First-principles data

Crystal & Symmetry & Method & TaAs$_2$–TaSb$_2$ mixing energy (C2/m endmembers as reference) [meV atom⁻¹] \\
\hline
TaSbAs & #1 & PET-MAD-S 1.6 (machine-learned potential) & 19.29 \\